Calculations on a surface Ge atom (bonded to H, Si and Ge, and to In of the adsorbate; 0.2 Å above the adsorbate-free surface's top heavy atom; one of 2 alike) beside reacted InMe3 (split into CH3In (on Ge) and 2 × CH3 (on Si)) on Si0.5Ge0.5(100)-(2×1), with one H on each dimer atom (coverage 0.82 per nm²) with r2SCAN+rVV10 (remark: one random arrangement of the alloy; other products may be lower) yield a bonded Ge–H distance of 1.55 angstrom, a bonded Ge–Si distance of 2.37 angstrom, a d(Ge–Ge) of 2.51 angstrom and a Ge–In bond length to the adsorbate of 2.73 angstrom. With r2SCAN+rVV10, we obtain for a surface Ge atom (bonded to H and 3 Ge; 0.4 Å below the adsorbate-free surface's top heavy atom) beside reacted trisilylamine (split into H8NSi3 (on Ge) and H (on Ge)) on bare Ge(100) in the p(2×2) buckled-dimer reconstruction (at a coverage of 0.78/nm²) (remark: other products may be lower) a bonded Ge–H distance of 1.54 angstrom, a shortest Ge–Ge bond length of 2.46 angstrom and a longest Ge-Ge bond distance of 2.51 angstrom.